S3 Te1 Ti5 in Cm (same cell size and shape as Zr5TeS3) was studied in PBEsol (remark: doubtful: a control may not isolate what it is meant to, or may not be quite as described), where its near-Fermi-level density of states (DOS, window half-width ≈ 0.2 eV) equals 0.767 states/eV per atom.